Q: What does hybrid DFT (HSE06) give for O on N's site in BeCN2 (I-42d)?
A: The (+/-) defect level above the top of the valence band is 3.01 eV and the (+/-) defect level below the bottom of the conduction band is 2.80 eV.

Task: estimate the r2SCAN+rVV10 with HSE06 band edges result for N on Te's site in ScSbTe3 (Pnma) (site 4c at 0.49 0.25 0.62).
Answer: (0/-) defect level above the top of the valence band 0.01 eV and (0/-) defect level below the bottom of the conduction band 1.14 eV

Task: estimate the r2SCAN with HSE06 band edges result for Sb on the Sc site in O6SbScSr2 (P21/c, monoclinic) (remark: further charges may be stable).
Answer: no-phonon line energy for hole trapping by the defect in charge state 0 3.23 eV, relaxation energy E_rel (hole capture, initial charge 0) 0.97 eV, average phonon energy ⟨ħω⟩ for hole trapping at a defect of charge 0 76 meV, lower limit on the Huang–Rhys factor for hole capture by a center of charge 0 12.8, classical barrier for nonradiative hole capture in charge state 0 1.32 eV and vertical emission energy for radiative hole capture by the 0 state 2.26 eV

Q: What does r2SCAN with HSE06 band edges give for a Mg substitutional on Al in gallium aluminum nitride GaAl7N8 (Cm, monoclinic) (Wyck. 2a, frac. coords. 0.09 0 0.67, most defect-favoring growth limit) (remark: further charges may be stable)?
A: The E_form (EF at midgap) is 0.53 eV.